{"compound": "baddeleyite (ZrO2)", "system": "W_Zr center, defect charge +1, electron spin 1/2, point symmetry ~C1", "method": "HSE06", "total net spin on oxygen atoms [electrons]": 0.20, "total net spin on tungsten atoms [electrons]": 0.76, "total net spin on zirconium atoms [electrons]": 0.04}